Calculated properties

RPBE on rescaled r²SCAN geometries run on nickel monosilicide (NiSi) [Pnma], isolated 1.28 nm thick (100) slab, 20 atomic layers, both faces Si-terminated and cut 0.87 Å above the next Ni layer, with 5.4 H atoms/nm² adsorbed in an ordered layer on the top face (remark: not checked against measurements) finished: adsorption energy per H atom (against ½ H2, negative if bound, without zero-point energy) = -0.28 eV
RPBE on rescaled r²SCAN geometries run on niobium monoarsenide (NbAs) [I41md], isolated 1.13 nm thick (112) slab, 10 atomic layers, unlike faces with the top one Nb-terminated, with 3.2 H atoms/nm² adsorbed in an ordered layer on the top face (remark: not checked against measurements) finished: adsorption energy per H atom (against ½ H2, negative if bound, without zero-point energy) = -0.75 eV